{"compound": "Ba₃AlO₄F", "space_group": "#140", "method": "r2SCAN+D3(BJ)-ATM", "lowest ω_opt(Γ) (< 0 if imaginary) [cm-1]": 39.12, "⟨ε∞⟩": 3.509, "n∞ (orientational average)": 1.873, "ne − no": -0.013}
{"compound": "In2Al5P7", "space_group": "I-4m2", "method": "PBEsol", "lowest ω_opt(Γ) (< 0 if imaginary) [cm-1]": 52.89, "⟨ε∞⟩": 8.977, "average lattice thermal conductivity at 300 K [W/(m K)]": 25.34, "in-plane (⊥ c) lattice thermal conductivity at 300 K [W/(m K)]": 32.29, "average κL at 300 K (isotopically pure) [W/(m K)]": 25.38, "n∞ (orientational average)": 2.996}
{"compound": "MgMoNi₂C", "space_group": "#123", "system": "lattice fixed to that of MgFeNi₂C", "method": "PET-OMat-S (machine-learned potential)", "lowest ω_opt(Γ) (< 0 if imaginary) [cm-1]": -213.0}
{"compound": "ordered GaAs₀.₈Sb₀.₂", "space_group": "#82", "method": "r2SCAN", "lowest ω_opt(Γ) (< 0 if imaginary) [cm-1]": 85.46, "average lattice thermal conductivity at 300 K [W/(m K)]": 25.43, "in-plane (⊥ c) lattice thermal conductivity at 300 K [W/(m K)]": 25.16, "phonon thermal conductivity along the c-axis at 300 K [W/(m K)]": 25.96, "average κL at 300 K (isotopically pure) [W/(m K)]": 25.93}
{"compound": "Ag₃Ga", "space_group": "#221", "method": "HSE06", "lowest ω_opt(Γ) (< 0 if imaginary) [cm-1]": 85.15}
{"compound": "HfWSSe₃", "space_group": "#156", "method": "r2SCAN+rVV10", "lowest ω_opt(Γ) (< 0 if imaginary) [cm-1]": 19.44}
{"compound": "Fe₂Pd₃Au", "space_group": "#123", "method": "HSEsol", "remark": "doubtful: the run may have ended in a false, metastable or unconverged electronic or spin state", "lowest ω_opt(Γ) (< 0 if imaginary) [cm-1]": -177.7}
{"compound": "RbSr₃ZnPAs₂", "space_group": "#25", "method": "PET-OMAD-S (machine-learned potential)", "lowest ω_opt(Γ) (< 0 if imaginary) [cm-1]": -40.99}
{"compound": "tetragonal Heusler Rh₂FeSb", "method": "r2SCAN", "lowest ω_opt(Γ) (< 0 if imaginary) [cm-1]": 106.1}
{"compound": "Be2Zn3Se4Te", "space_group": "R3m", "system": "-3% biaxial strain in the (11-20) plane", "method": "HSE06", "lowest ω_opt(Γ) (< 0 if imaginary) [cm-1]": 39.46}
{"compound": "InSnF₅", "space_group": "#71", "method": "PBEsol", "lowest ω_opt(Γ) (< 0 if imaginary) [cm-1]": 24.24, "⟨ε∞⟩": 2.841, "n∞ (orientational average)": 1.685}
{"compound": "ScInW₂N₆", "space_group": "#6", "system": "-2% biaxial strain parallel to (100)", "method": "SevenNet-0 (machine-learned potential)", "lowest ω_opt(Γ) (< 0 if imaginary) [cm-1]": 43.74}
{"compound": "CdI2-type NiO₂", "method": "HSE06+D3", "lowest ω_opt(Γ) (< 0 if imaginary) [cm-1]": 575.7}
{"compound": "MgRh2PtB", "space_group": "P4/mmm", "method": "PBEsol", "lowest ω_opt(Γ) (< 0 if imaginary) [cm-1]": 94.35, "300 K lattice-scattering resistivity in the basal plane [micro-ohm cm]": 23.41, "phonon-limited electrical resistivity ρc at 300 K [micro-ohm cm]": 31.59, "total EPC strength λ": 0.399, "conduction-electron mean free path at 300 K [nm]": 5.338}
{"compound": "HfCu2", "space_group": "P6/mmm", "system": "+2.25% biaxial strain in the (0001) plane, other dimensions held", "method": "HSEsol", "lowest ω_opt(Γ) (< 0 if imaginary) [cm-1]": 111.6}
{"compound": "BaIr₂Ru", "space_group": "#160", "system": "lattice fixed to that of BaIr₂Ni", "method": "MACE-MPA-0 (machine-learned potential)", "lowest ω_opt(Γ) (< 0 if imaginary) [cm-1]": 32.33}